First-principles data

At the rev-vdW-DF2 level, Y$_{3}$C (space group Immm) shows a net magnetic moment μ of 0.00 μB per atom.
At the hybrid DFT (HSE06) level, BaSiP$_{2}$ (space group I$\bar{4}$2d) shows a computed minimum direct energy gap of 1.41 eV and a computed electronic band gap E$_{g}$ with SOC included of 1.41 eV.
According to r2SCAN+rVV10, CsHf$_{24}$Sb$_{20}$Te$_{8}$ (space group P$\bar{6}$m2) has a net magnetic moment μ of 0.00 μB per atom.
According to DFT (r2SCAN), BeWO$_{4}$ (space group F$\bar{4}$3m) has a net magnetic moment μ of 0.00 μB per atom.
According to DFT (r2SCAN), Ta$_{2}$ReAu (space group P4/nmm) has a V/N of 16.8 A^3/atom.
According to DFT (r2SCAN), Pa$_{3}$Ge (space group I$\bar{4}$2m) has a V/N of 23.5 A^3/atom.
According to DFT (r2SCAN), Y3Ir4Pb2 (space group I4/mmm) has an incompressibility of 72 GPa.
According to r2SCAN+U, Mn$_{3}$Al$_{2}$Ge$_{3}$O$_{12}$ garnet has a formation energy per atom of -2.36 eV per atom.